Within r2SCAN+rVV10 on r2SCAN geometries, an extra Ir atom in amorphous SiOCN with 11% H (charge +1, Fermi level at mid-gap, mean over cells' lowest sites) (remark: not checked against measurements; the glass is a bond-switching model) is found to have an E$_{sol}$ (ref. bulk Ir) of 3.75 eV and a solution energy referenced to the isolated Ir atom of -3.83 eV.